Calculated properties

| crystal | case | theory | remark | E_seg,FS (solute, bulk Ir substitutional site to Ir fracture surface, negative if bound) [eV] |
|---|---|---|---|---|
| W impurity at the coincidence-matched Ir(111)/Ta(110) (bcc) heterointerface | one solute atom per 0.77 nm², matched at 6:5 surface cells, rotated by 19.5°, Ta strained by 0.8% and -1.3% | DFT-r2SCAN | not checked against measurements; an idealized interface, with no sites tried inside the Ta; the conductor would break within itself first | -0.39 |